First-principles data

Cd2Hg3S2Se3 (Cm), -2.4% biaxial strain in the (100) plane by MACE-MPA-0 (machine-learned potential) -> energy difference ΔE with respect to the unstrained lattice 6.241 meV/atom, avg. in-plane stress (+ = tension) -1.427 GPa
trigonal La2Y3LuO9 (P3m1, #156), -3.6% [0001] uniaxial strain by PBEsol -> energy difference ΔE with respect to the unstrained lattice 6.458 meV/atom, tension-positive uniaxial stress -3.834 GPa
monoclinic Nb2TaSiGe5 (C2, #5), +2.4% biaxial strain in (001), no Poisson relaxation by PET-OMat-S (machine-learned potential) -> energy difference ΔE with respect to the unstrained lattice 17.28 meV/atom, avg. in-plane stress (+ = tension) 6.749 GPa
tetragonal triuranium silicide, +1.6% equibiaxial strain in (100) by PET-OMat-S (machine-learned potential) -> energy difference ΔE with respect to the unstrained lattice 8.334 meV/atom, avg. in-plane stress (+ = tension) 4.220 GPa
CoPtNi6Si8 (Pm), -3% biaxial strain in the (001) plane by GFN1-xTB (tight binding) (remark: doubtful: it relaxed to a cell whose proportions differ from the given one's by over 8%) -> energy difference ΔE with respect to the unstrained lattice 7.479 meV/atom, avg. in-plane stress (+ = tension) -3.548 GPa
rhombohedral InScZnO4 (R3m, #160), -2% equibiaxial strain in (0001) by PET-OMAD-S (machine-learned potential) -> energy difference ΔE with respect to the unstrained lattice 11.05 meV/atom, avg. in-plane stress (+ = tension) -7.273 GPa
B2 TiRu (Pm-3m), -0.5% uniaxial strain along [111] by SevenNet-l3i5 (machine-learned potential) -> energy difference ΔE with respect to the unstrained lattice 0.186 meV/atom, tension-positive uniaxial stress -0.811 GPa
AlB2-type hafnium diboride (P6/mmm, #191), +3% [1-100] uniaxial strain by MACE-MPA-0 (machine-learned potential) -> energy difference ΔE with respect to the unstrained lattice 13.62 meV/atom, tension-positive uniaxial stress 14.45 GPa
rhombohedral Mo3Te4 (R-3, #148), -2% [0001] uniaxial strain by PBEsol -> energy difference ΔE with respect to the unstrained lattice 0.938 meV/atom, tension-positive uniaxial stress -0.598 GPa
orthorhombic Fe3Al2 (Fdd2, #43), -2.4% biaxial strain in (010), no Poisson relaxation by PBEsol (remark: doubtful) -> energy difference ΔE with respect to the unstrained lattice 17.29 meV/atom
trigonal CsHgTlCl6 (P312, #149), +2% [11-20] uniaxial strain by PET-MAD-S 1.6 (machine-learned potential) -> energy difference ΔE with respect to the unstrained lattice 0.425 meV/atom, tension-positive uniaxial stress 0.198 GPa
tetragonal Hf3Mn2Pd (P4/mmm, #123), -1% equibiaxial strain in (110) by r2SCAN (remark: doubtful) -> energy difference ΔE with respect to the unstrained lattice 2.928 meV/atom